{"formula": "gas-phase reaction SiMe2(NMe2)2 → SiMe(NMe2)2 + Me", "xc": "r²SCAN-D4//PBE0-D3(BJ)", "enthalpy of bond dissociation at 298 K [kJ/mol]": 351.5}
{"formula": "gas-phase reaction Sb(SiMe3)3 → Sb(SiMe3)2 + SiMe3", "xc": "ωB97M-V//PBE0-D3(BJ)", "enthalpy of bond dissociation at 298 K [kJ/mol]": 272.9, "Gibbs free energy of reaction at 298 K and 1 bar [kJ/mol]": 212, "Gibbs free energy of reaction at 500 K and 1 bar [kJ/mol]": 169, "Gibbs free energy of reaction at 700 K and 1 bar [kJ/mol]": 127}
{"formula": "gas-phase reaction AlH2(NEt2) → AlH2 + NEt2", "xc": "PBE0-D3(BJ)", "remark": "not checked against measurements", "enthalpy of bond dissociation at 298 K [kJ/mol]": 371.0, "entropy change of the reaction at 298 K and 1 bar [J/(mol K)]": 175}
{"formula": "the gas-phase reaction AlH2(NHMe) → AlH2 + NHMe", "xc": "PBE0-D3(BJ)", "remark": "not checked against measurements", "enthalpy of bond dissociation at 298 K [kJ/mol]": 404.0, "entropy change of the reaction at 298 K and 1 bar [J/(mol K)]": 166}
{"formula": "gas-phase reaction IrI2 → IrI + I", "xc": "CCSD(T)//PBE0-D3(BJ)", "remark": "not checked against measurements; spin-orbit coupling is treated only roughly", "enthalpy of bond dissociation at 298 K [kJ/mol]": 277.1}
{"formula": "the gas-phase reaction Cd(NMe2)2 → Cd(NMe2) + NMe2", "xc": "CCSD(T)//PBE0-D3(BJ)", "remark": "not checked against measurements; a large T1 diagnostic", "enthalpy of bond dissociation at 298 K [kJ/mol]": 218.9}
{"formula": "gas-phase reaction TeHCl → TeH + Cl", "xc": "r²SCAN-D4//PBE0-D3(BJ)", "remark": "spin-orbit coupling is treated only roughly", "enthalpy of bond dissociation at 298 K [kJ/mol]": 246.2}
{"formula": "the gas-phase reaction BH2(SMe) → BH2 + SMe", "xc": "r²SCAN-D4//PBE0-D3(BJ)", "remark": "not checked against measurements", "enthalpy of bond dissociation at 298 K [kJ/mol]": 453.1}